DFT (r2SCAN) run on TiCo4Al3 (space group I4/mmm) finished: formation energy per atom = -0.6 eV atom⁻¹
WC run on GdSnN (space group P4/nmm), at 1 GPa finished: DOS within ~0.2 eV of EF = 0.481 states/eV per atom, spin polarization near the Fermi level = 18.69 %, largest single-site spin moment (m_max) = 6.794 μB
DFT-PBEsol run on Nb5Cr (space group Cmmm) finished: DOS within ~0.2 eV of EF = 1.271 states/eV per atom
DFT-PBEsol run on Mo1 Nb2 Ti1 (space group C2/m, monoclinic) finished: incompressibility = 186 GPa